Hf₄PdCd (C2/m, #12) | PET-MAD-S 1.6 (machine-learned potential) | wavenumber of the lowest-lying optical phonon at the Brillouin zone centre (negative if imaginary): 16.96 cm^-1
CsRbCl₂(110) slab (P4/mmm, #123), slab thickness = 10.1 Å | PBE+D3(BJ) | valence band maximum below the vacuum level: 5.76 eV